Computed values

crystal & symmetry & system & measured & functional & remark & crystal cohesive energy [eV per atom] \\
\hline
zinc-blende boron phosphide & - & - & cohesive energy 5.04 eV per atom (heats of formation) & r2SCAN+rVV10 & - & 5.42 \\
AgAuTe4 & P2/c & - & - & r²SCAN & - & 2.64 \\
cryolite (sodium hexafluoroaluminate) & - & on the r2SCAN structure & - & RPA & - & 4.46 \\
δ-tantalum nitride & - & - & TaN (hexagonal, P-62m): cohesive energy 7.8 eV per atom (atomization enthalpy at 298 K, thermochemical cycle) & r²SCAN & - & 7.30 \\
orthorhombic perovskite lanthanum gallate & - & - & - & r2SCAN+rVV10 & - & 6.21 \\
LaAuSb$_{2}$ & #129 & - & - & r²SCAN & - & 3.98 \\
B2 LaAg & - & - & - & r2SCAN+rVV10 & - & 3.94 \\
chalcopyrite copper aluminum diselenide & - & - & - & r²SCAN & - & 3.90 \\
TiP-type molybdenum monocarbide & - & - & - & r2SCAN+rVV10 & - & 6.81 \\
quartz-type germanium dioxide & - & - & cohesive energy 4.9094 eV per atom (hexagonal, 0 K) & r²SCAN & - & 4.95 \\
LuCo$_{3}$B$_{2}$ & #191 & - & - & r²SCAN & - & 5.56 \\
potassium lead chloride & #14 & - & - & r²SCAN & it relaxed far from the starting structure & 3.25 \\
NiSO$_{4}$·H$_{2}$O & #15 & - & - & r²SCAN & - & 4.27 \\
hafnium tin carbide MAX phase & #194 & - & - & r²SCAN & - & 6.77 \\
heazlewoodite (nickel subsulfide) & - & - & cohesive energy 4.3 eV per atom & r²SCAN & - & 4.38 \\
tetragonal cerium dicarbide & #139 & - & - & r2SCAN+rVV10 & - & 6.89 \\
SbF3 & Ama2 & - & cohesive energy 352 kcal/mol (298 K) & r²SCAN & - & 3.74 \\
alpha-tungsten disilicide & - & - & - & r²SCAN & - & 6.08 \\
MgAl2O4 spinel & Fd-3m & on the r2SCAN structure & cohesive energy 6.101 eV per atom & diffusion Monte Carlo & - & 6.11 \\
LaNi$_{12}$B$_{6}$ & #36 & - & - & r2SCAN+rVV10 & - & 5.72 \\
AgAsSe$_{2}$ & #166 & - & - & r2SCAN+rVV10 & - & 3.01 \\
barium magnesium niobate & #164 & - & - & r²SCAN & - & 6.30 \\
GaF3 & R-3c & - & cohesive energy 4.35 eV per atom (heats of formation) & r2SCAN+rVV10 & - & 4.37 \\
orthorhombic bixbyite manganese(III) oxide & - & - & cohesive energy 4.686 eV per atom (rhombic, 0 K) & r2SCAN+rVV10 & - & 5.22 \\
Ba$_{4}$Cu$_{3}$Ge$_{20}$ clathrate & - & - & - & r²SCAN & - & 3.93 \\
monoclinic boron sulfide & #14 & on the r2SCAN+rVV10 structure & B2S3 (phase not stated): cohesive energy 4.4 eV per atom (heats of formation) & diffusion Monte Carlo & - & 4.66 \\
CsCl-type zirconium cobalt & - & - & - & r²SCAN & - & 5.51 \\
LaAu & #62 & - & - & r²SCAN & - & 4.57 \\
Pt$_{2}$Al$_{3}$ & #164 & on the r2SCAN structure & - & RPA & - & 5.21 \\
phenacite-type zinc germanate & - & - & - & r²SCAN & - & 4.34 \\
θ-iron carbide & - & - & - & r²SCAN & - & 5.25 \\
Pd$_{2}$HfIn & #225 & on the r2SCAN structure & - & RPA & - & 4.74 \\